Computed values

| Crystal | Space group | Theory | Average volume per atom [A^3/atom] |
|---|---|---|---|
| Co2PtNi4 | No. 44 | EAM (force field) | 11.4 |
| V3WIr4 | Imm2 | GGA-PBEsol | 13.8 |
| SiGeC2 | No. 31 | N12 | 11.3 |
| Ti2RhPtCu2Al2 | P-4m2 | r²SCAN | 14.0 |
| Fe4GaAl3 | No. 47 | PET-OMat-S (machine-learned potential) | 11.9 |
| Ca2BiAs | P4/mmm | r2SCAN+SOC | 27.2 |
| Mn4VPtC2 | No. 71 | GGA-PBEsol | 9.9 |
| Li4Sc3InTe8 | No. 12 | HSE | 25.8 |